NbV3C2P2 (P3m1) by r2SCAN => avg. Im ε_inter for λ from 800 to 2500 nm 38
Y3Mg2Ru (Cmmm) by r2SCAN => avg. Im ε_inter for λ from 800 to 2500 nm 32
Ni3Rh2 (Immm) by r2SCAN => avg. Im ε_inter for λ from 800 to 2500 nm 58
ZrRh3Ga2 (P-3m1) by r2SCAN => avg. Im ε_inter for λ from 800 to 2500 nm 23
Ca3Y3Sn4 (Amm2) by r2SCAN => avg. Im ε_inter for λ from 800 to 2500 nm 20
Y4GaTe2Se (P2/m) by r2SCAN+rVV10 => avg. Im ε_inter for λ from 800 to 2500 nm 13
Ca6MgAg (I4/mmm) by r2SCAN => avg. Im ε_inter for λ from 800 to 2500 nm 17
YRuB2 (Pnma) by r2SCAN => avg. Im ε_inter for λ from 800 to 2500 nm 22
Hf2ZrO (Pnna) by r2SCAN => avg. Im ε_inter for λ from 800 to 2500 nm 24
Li8La7Ge10 (Cmmm) by r2SCAN => avg. Im ε_inter for λ from 800 to 2500 nm 16
Hf4AgZn (P4/mmm) by r2SCAN => avg. Im ε_inter for λ from 800 to 2500 nm 30
TaNiB (P21/m) by r2SCAN => avg. Im ε_inter for λ from 800 to 2500 nm 29
La5Ge2P2 (Cmce) by r2SCAN+rVV10 => avg. Im ε_inter for λ from 800 to 2500 nm 20
BaSrMgRh (R3m) by r2SCAN+rVV10 => avg. Im ε_inter for λ from 800 to 2500 nm 25
ScNbP (Pnma) by r2SCAN => avg. Im ε_inter for λ from 800 to 2500 nm 27
MgRhSi3 (Imm2) by r2SCAN => avg. Im ε_inter for λ from 800 to 2500 nm 38
Ba2NiSn6 (P-3m1) by r2SCAN => avg. Im ε_inter for λ from 800 to 2500 nm 35
Y2ScRh4Ge3 (P-4m2) by r2SCAN => avg. Im ε_inter for λ from 800 to 2500 nm 32
CaLa2CBi (P4/mmm) by r2SCAN+rVV10 => avg. Im ε_inter for λ from 800 to 2500 nm 11
La4Ag3In (R-3m) by r2SCAN => avg. Im ε_inter for λ from 800 to 2500 nm 33
Zr2Se3 (C2/c) by r2SCAN => avg. Im ε_inter for λ from 800 to 2500 nm 14
YSc4In15 (P4/mmm) by r2SCAN => avg. Im ε_inter for λ from 800 to 2500 nm 35
Pd4Te (Fdd2) by r2SCAN => avg. Im ε_inter for λ from 800 to 2500 nm 45
Y4AlTe3 (Cmmm) by r2SCAN+rVV10 => avg. Im ε_inter for λ from 800 to 2500 nm 16
Ag8ZnGa2 (C2/m) by r2SCAN => avg. Im ε_inter for λ from 800 to 2500 nm 40
MoMnB3 (Cmcm) by r2SCAN => avg. Im ε_inter for λ from 800 to 2500 nm 45
SrCdInGa2 (I-4m2) by r2SCAN => avg. Im ε_inter for λ from 800 to 2500 nm 22
V12AlAs3 (Pmmm) by r2SCAN => avg. Im ε_inter for λ from 800 to 2500 nm 48
TiPt4Zn2Ga (P4/mmm) by r2SCAN => avg. Im ε_inter for λ from 800 to 2500 nm 27
La2PtAg (P4/mmm) by r2SCAN => avg. Im ε_inter for λ from 800 to 2500 nm 16
ScHfPt4In2 (P-6m2) by r2SCAN => avg. Im ε_inter for λ from 800 to 2500 nm 23
Y4AlSi4 (C2/m) by r2SCAN => avg. Im ε_inter for λ from 800 to 2500 nm 22